Calculated properties

crystal & system & method & remark & energy of the proposed path's top less that on the clean surface, both relative to the gas [eV] \\
\hline
SiH$_{4}$* → SiH$_{3}$* + H* on Mo(110) precovered with 1.7 (CH$_{3}$)$_{3}$CN/nm² & periodic surface cell of 1.75 square nanometres & optB88-vdW//rev-vdW-DF2 & the same calculation in rev-vdW-DF2 missed its lab check on clean surfaces' barriers; no saddle was found on the path; the clean surface's value is doubtful; the clean surface's cell may differ in width & -0.14 \\